Computed values

RbNaZnS2 (C2/c), neutral Rb vacancy, 30-atom cell, from the pure elements / PET-OMat-S (machine-learned potential) / ΔEf 2.25 eV
Hg₂O₃Zn (No. 36), point defect Va_O (q = 0) (2-fold site), relative to the pure elements, supercell of 36 atoms / DFT (LDA) (remark: doubtful: it includes the strain energy of another functional's geometry) / ΔEf 2.16 eV
Au₆CaZn₆ (No. 191), point defect Zn_Au (q = 0) (14-fold site), relative to the pure elements, supercell of 39 atoms / r2SCAN+SOC (remark: doubtful: it includes the strain energy of another functional's geometry) / ΔEf 0.44 eV
Al₂GaY₈ (No. 2), point defect Alᵢ (q = 0), relative to the pure elements, supercell of 33 atoms / r2SCAN+D3(BJ)-ATM / ΔEf -0.03 eV
AuBaS₃Sc (No. 63), point defect Au_S (q = 0) (3-fold site), relative to the pure elements, supercell of 36 atoms / DFT (r2SCAN) / ΔEf 3.07 eV
Au₃GaLa₂Zn₄ (No. 115), point defect Va_Au (q = 0) (4-fold site), relative to the pure elements, supercell of 30 atoms / DFT-PBEsol / ΔEf 1.34 eV
Ca₂Cu₄Ge₃Pd (No. 115), point defect Va_Ge (q = 0) (5-fold site), relative to the pure elements, supercell of 30 atoms / DFT-PBEsol / ΔEf 1.20 eV
V7Ir (I4/mmm), neutral Ir vacancy, 32-atom cell, V-rich / PET-OMat-S (machine-learned potential) / ΔEf 2.73 eV
Bi₂In₉Sn (No. 123), point defect Va_In (q = 0) (site 2 of 4), relative to the pure elements, supercell of 24 atoms / DFT-PBEsol (remark: doubtful) / ΔEf 0.34 eV
Cu₅Ge (No. 65), point defect Ge_Cu (q = 0) (site 1 of 3), 36-site supercell, μ_Ge at the Ge-rich limit / PET-MAD-S 1.6 (machine-learned potential) / ΔEf 1.13 eV
Ta3NbW2Ru2 (Pmm2), neutral Nb-on-W antisite, 32-atom cell, from the pure elements / AM05 (remark: doubtful: it includes the strain energy of another functional's geometry) / ΔEf 0.03 eV
As₅GaIn₄ (No. 119), point defect Va_As (q = 0) (site 1 of 3), relative to the pure elements, supercell of 30 atoms / r2SCAN+D3(BJ) / ΔEf 2.98 eV
Ag₂La₃Pt₇ (No. 12), point defect Pt_Ag (q = 0), relative to the pure elements, supercell of 36 atoms / PET-MAD-S 1.6 (machine-learned potential) / ΔEf -1.31 eV
B₅Fe₁₂Si (No. 71), point defect B_Fe (q = 0) (3-fold site), relative to the pure elements, supercell of 36 atoms / DFT (r2SCAN) / ΔEf 1.33 eV
Pd2SnSe3 (P-3), neutral Pd interstitial, 36-atom cell, from the pure elements / PET-OMAD-S (machine-learned potential) / ΔEf -0.39 eV
NaO₃Ta (No. 63), point defect Va_O (q = 0) (site 3 of 3), relative to the pure elements, supercell of 40 atoms / DFT (r2SCAN) / ΔEf 6.61 eV
CrGeZr (No. 157), point defect Zr_Cr (q = 0), relative to the pure elements, supercell of 27 atoms / DFT (r2SCAN) / ΔEf -0.14 eV
AsGa₃InSb₃ (No. 25), point defect As_Sb (q = 0) (site 3 of 3), relative to the pure elements, supercell of 32 atoms / DFT-PBEsol / ΔEf -0.24 eV
Rh₂SrZn₂ (No. 139), point defect Zn_Rh (q = 0) (4-fold site), relative to the pure elements, supercell of 30 atoms / PET-MAD-S 1.6 (machine-learned potential) / ΔEf -0.28 eV
K3Cu3P2 (R-3m), neutral Cu vacancy, 32-atom cell, from the pure elements / DFT-PBEsol / ΔEf 1.16 eV
β-Hg, point defect Hgᵢ (q = 0), relative to the pure elements, supercell of 32 atoms / PET-MAD-S 1.6 (machine-learned potential) / ΔEf 0.35 eV
Au₄InZn₃ (No. 123), point defect Va_Au (q = 0), relative to the pure elements, supercell of 32 atoms / DFT-PBEsol / ΔEf 0.36 eV
Sr2ScZrO6 (P21/c), neutral Zr vacancy, 40-atom cell, from the pure elements / DFT-PBEsol / ΔEf 17.17 eV
Ca3Pt2Ga9 (C2/m), neutral Ca vacancy (12-fold site), 28-atom cell, from the pure elements / DFT-PBEsol / ΔEf 2.34 eV
BeSeTeZn (No. 25), point defect Be_Te (q = 0), relative to the pure elements, supercell of 32 atoms / PET-OMat-S (machine-learned potential) / ΔEf 4.14 eV
Hf₂InN (No. 160), point defect Va_Hf (q = 0) (site 2 of 2), relative to the pure elements, supercell of 28 atoms / DFT-PBEsol / ΔEf 2.76 eV
Sn2Ge11Si3 (Pm), neutral Ge vacancy (site 2 of 11), 32-atom cell, from the pure elements / BEEF-vdW (remark: doubtful: it includes the strain energy of another functional's geometry) / ΔEf 1.03 eV
Ta3Mo3Al2C4 (P-3m1), neutral Ta vacancy (3-fold site), 48-atom cell, from the pure elements / r2SCAN+SOC / ΔEf 3.05 eV
Al₂C₂CrTa₃ (No. 156), point defect Al_Ta (q = 0) (site 3 of 3), relative to the pure elements, supercell of 32 atoms / SCAN (remark: doubtful: it includes the strain energy of another functional's geometry) / ΔEf 1.43 eV
Au₈Ca₃Si₃ (No. 2), point defect Si_Au (q = 0) (site 4 of 4), relative to the pure elements, supercell of 28 atoms / hybrid DFT (HSE06) (remark: doubtful: it includes the strain energy of another functional's geometry) / ΔEf 0.90 eV
Al₂FeMnRh₂Ti₂ (No. 115), point defect Mn_Ti (q = 0), relative to the pure elements, supercell of 32 atoms / DFT-PBEsol (remark: doubtful: the run may have ended in a false, metastable or unconverged electronic or spin state) / ΔEf 1.41 eV
AuIr₂Zn₄ (No. 65), point defect Va_Au (q = 0), relative to the pure elements, supercell of 28 atoms / rMS-RPBEl (remark: doubtful: it includes the strain energy of another functional's geometry) / ΔEf 0.58 eV